Simulation summary

PBEsol on HSE06 geometries run on bixbyite In2O3 (Ia-3), Ni on In's site, charge -1, spin 1, on the In site with 6 O at a mean 2.18 Å, about S6 symmetry, nucleus: In with 6 O at 2.11 to 2.25 Å, 3.81 Å from the atom with the most spin, mean of 6 alike finished: quadrupole coupling eQVzz/h of ¹¹⁵In = 128 MHz, net spin on the atom (in its Voronoi cell) = 0.003 electrons
DD-PBE0 on HSE06 geometries run on IGZO (P2/m, No. 10), O_{i}-Hf_{In} pair, Ga and Zn ordered in rows, charge 0, spin 1/2, on the In site with 6 O at a mean 2.19 Å, about Cs symmetry, nucleus: In with 6 O at 2.13 to 2.28 Å, 3.04 Å from the atom with the most spin, mean of 2 alike (remark: this charge is never the stable one) finished: quadrupole coupling eQVzz/h of ¹¹⁵In = -194 MHz, net spin on the atom (in its Voronoi cell) = -0.001 electrons